First-principles data

r²SCAN+rVV10 predicts that YKGeS4 (#4) has an elastic constant (C46) of 0.4 GPa. r2SCAN gives AlRh2Sc (#225) a bulk modulus of 180 GPa. r2SCAN predicts that Mn8Nb3Zr (#8) has a log moment slope with log volume of 1.60 and a hydrostatic bulk modulus of 98.3 GPa. HSE06 gives GaBa3As3 (#62) a calculated least direct gap of 0.86 eV and a calculated band gap with spin-orbit coupling of 0.80 eV. r2SCAN gives Cu2PtNi (#12) a bulk modulus of 201 GPa. r2SCAN predicts that AlPt2O6 (#58) has a net spin moment (with spin-orbit coupling) of 0.82 μB per formula unit. r2SCAN gives Gd2PbSi2S8 (#9) a sizes of spin moments (with spin-orbit coupling, Gd) of 6.95 μB. r2SCAN predicts that PdTiHf (#107) has a states at Fermi level with spin-orbit coupling of 0.59 per eV per atom. r2SCAN predicts that CuNi4La (#65) has a formation energy of -0.2 eV per atom. As measured, CuNi4La (P6/mmm) has a formation enthalpy of -143.1 kJ/mol (298 K). GW (G₀W₀@r²SCAN) predicts that Al2Mg3N4 (#15) has a calculated least direct gap of 4.78 eV, a quasiparticle weight at valence top of 0.79 and a quasiparticle weight at conduction bottom of 0.82. r²SCAN+U predicts that MoNaCs2F6 (#225) has a mean spins with what they induce (Mo) of 3 μB. r2SCAN predicts that Ga2CuMn (#123) has an elastic constant (C11) of 167 GPa, an elastic constant (C12) of 80.5 GPa, an elastic constant (C13) of 70.4 GPa, an elastic constant (C33) of 135 GPa, an elastic constant (C44) of 60.4 GPa and an elastic constant (C66) of 68.3 GPa.